W2GeSi3 (space group Cmmm), (010) surface, 11.9 Å film; DFT-PBEsol; N(E) within ~0.2 eV of EF 0.501 states/eV per atom
MoSTe, 2D slab; DFT-PBE (remark: doubtful); electron affinity 3.35 eV
W (space group Im-3m), (111) surface, 4.6 Å film; DFT (LDA) (remark: doubtful: it includes the strain energy of another functional's geometry); surface energy 3.91 J m⁻²; vs experimental value: W (Im-3m): mean surface energy = 2.9 J/m² (crystal-vapor)
SnPtS2Se2 (space group C2/m), sheet, 3 layers; PET-MAD-S 1.6+D3(BJ) (machine-learned potential); cleavage energy 0.35 J m⁻²
Ba2HgZnO4 (space group P4/mmm), neutral Hg vacancy, under +2% of biaxial strain in the (001) plane (on the ordered crystal's own axes), 32-atom cell, from the pure elements; DFT-PBE; energy of formation 1.52 eV
TaTiSi2 (space group R-3m), neutral O interstitial, 28-atom cell, from the pure elements; DFT-PBE (remark: doubtful: it includes the strain energy of another functional's geometry); energy of formation 0.07 eV
Ga5As3Sb2 (space group Cm), (010) surface, 8.4 Å film; PBE+D3(BJ); electron affinity 3.73 eV
Al2PAs (space group R3m), Ga substituting for Al (next to 4 As), 1 in 16; HSEsol; calculated maximum bandgap in the neighbourhood of the Fermi energy 1.923 eV; calculated energy of the lowest unoccupied state relative to the highest occupied state 1.923 eV